{"compound": "Co5IrMoTa", "space_group": "Amm2", "method": "DFT (PBE)", "lattice constant a [Å]": 4.183, "lattice constant b [Å]": 5.257, "lattice constant c [Å]": 9.011, "density [g/cm³]": 12.80, "mean distance to the nearest neighbour [Å]": 2.527, "shortest distance from Ir to its first shell of neighbours [Å]": 2.492}
{"compound": "Ti3MoSi4", "space_group": "Pm", "method": "DFT (PBE)", "lattice constant a [Å]": 4.979, "lattice constant b [Å]": 3.671, "lattice constant c [Å]": 6.442, "density [g/cm³]": 4.962, "mean distance to the nearest neighbour [Å]": 2.477, "β of the conventional cell [°]": 90.61}
{"compound": "CaP4Pd4Zr", "space_group": "C2/m", "system": "(100) biaxial strain, ε = +0.5%", "method": "r2SCAN meta-GGA", "lattice constant a [Å]": 10.65, "lattice constant b [Å]": 4.027, "lattice constant c [Å]": 8.127, "density [g/cm³]": 7.012, "mean distance to the nearest neighbour [Å]": 2.435, "shortest distance from Ca to its first shell of neighbours [Å]": 3.099}
{"compound": "InNbS4", "space_group": "Cmmm", "system": "4 GPa", "method": "DFT (PBE)", "lattice constant a [Å]": 8.316, "lattice constant b [Å]": 8.694, "lattice constant c [Å]": 3.607, "density [g/cm³]": 4.279, "mean distance to the nearest neighbour [Å]": 2.441, "shortest distance from In to its first shell of neighbours [Å]": 2.504}
{"compound": "ordered CdS0.4Se0.2Te0.4", "space_group": "R3m", "system": "(0001) biaxial strain, ε = +2%", "method": "DFT (PBEsol)", "lattice constant a [Å]": 4.430, "lattice constant c [Å]": 52.44, "density [g/cm³]": 5.367, "mean distance to the nearest neighbour [Å]": 2.634, "shortest distance from Cd to its first shell of neighbours [Å]": 2.534, "longest distance from Cd to its first shell of neighbours [Å]": 2.815}
{"compound": "ordered BaSnSe1.5Te1.5", "space_group": "P-6m2", "system": "2 GPa", "method": "DFT (PBE)", "lattice constant a [Å]": 7.282, "lattice constant c [Å]": 6.913, "density [g/cm³]": 5.920, "mean distance to the nearest neighbour [Å]": 2.999}
{"compound": "GePdPtSi", "space_group": "Pm", "method": "DFT-LDA", "lattice constant a [Å]": 5.650, "lattice constant b [Å]": 3.544, "lattice constant c [Å]": 6.014, "density [g/cm³]": 11.09, "mean distance to the nearest neighbour [Å]": 2.439, "β of the conventional cell [°]": 90.01}
{"compound": "Cr2PbGeI2", "system": "sheet", "method": "DFT (PBE)", "lattice constant a [Å]": 4.107, "mean distance to the nearest neighbour [Å]": 2.789, "height between the outermost atoms [Å]": 7.905, "shortest distance from I to its first shell of neighbours [Å]": 2.813, "longest distance from I to its first shell of neighbours [Å]": 2.868}
{"compound": "AgGeN4Sc2", "space_group": "P-6m2", "method": "DFT (PBEsol)", "lattice constant a [Å]": 3.591, "lattice constant c [Å]": 9.136, "density [g/cm³]": 5.313, "mean distance to the nearest neighbour [Å]": 2.032, "shortest distance from Ag to its first shell of neighbours [Å]": 2.073, "longest distance from Ag to its first shell of neighbours [Å]": 2.073}
{"compound": "In2N7Sc5", "space_group": "Immm", "system": "[100] axis strained uniaxially by -0.8%", "method": "DFT (PBEsol)", "lattice constant a [Å]": 3.186, "lattice constant b [Å]": 4.542, "lattice constant c [Å]": 22.35, "density [g/cm³]": 5.674, "mean distance to the nearest neighbour [Å]": 2.225, "shortest distance from Sc to its first shell of neighbours [Å]": 2.189}
{"compound": "ordered Ge2.5Si0.5C", "space_group": "R3m", "system": "(0001) biaxial strain, ε = -1%", "method": "DFT (PBEsol)", "lattice constant a [Å]": 3.544, "lattice constant c [Å]": 36.09, "density [g/cm³]": 5.269, "mean distance to the nearest neighbour [Å]": 2.116, "shortest distance from C to its first shell of neighbours [Å]": 1.983, "longest distance from C to its first shell of neighbours [Å]": 2.132}
{"compound": "Mn2O6ScY", "space_group": "P-3m1", "method": "DFT (PBEsol)", "lattice constant a [Å]": 3.454, "lattice constant c [Å]": 11.22, "density [g/cm³]": 4.864, "mean distance to the nearest neighbour [Å]": 1.959}
{"compound": "SSe3TiW", "space_group": "P3m1", "method": "PBE+D3(BJ)", "lattice constant a [Å]": 3.314, "lattice constant c [Å]": 12.45, "density [g/cm³]": 7.024, "mean distance to the nearest neighbour [Å]": 2.499, "shortest distance from W to its first shell of neighbours [Å]": 2.431, "longest distance from W to its first shell of neighbours [Å]": 2.552}
{"compound": "ordered Hf0.75Zr0.25O2", "space_group": "P-4m2", "system": "(001) biaxial strain, ε = -1.2%", "method": "DFT (PBE)", "lattice constant a [Å]": 3.554, "lattice constant c [Å]": 10.54, "density [g/cm³]": 9.413, "mean distance to the nearest neighbour [Å]": 2.056, "shortest distance from Hf to its first shell of neighbours [Å]": 2.053, "strain normal to the (001) plane [%]": 0.543}
{"compound": "Al2Ir", "space_group": "P4/mmm", "method": "DFT (PBE)", "lattice constant a [Å]": 4.285, "lattice constant c [Å]": 2.817, "density [g/cm³]": 7.902, "mean distance to the nearest neighbour [Å]": 2.564}
{"compound": "Ba3O9Ti2Zr", "space_group": "Pmm2", "system": "8 GPa", "method": "r2SCAN meta-GGA", "lattice constant a [Å]": 4.023, "lattice constant b [Å]": 11.96, "lattice constant c [Å]": 4.060, "density [g/cm³]": 6.315, "mean distance to the nearest neighbour [Å]": 2.111, "shortest distance from Zr to its first shell of neighbours [Å]": 2.012}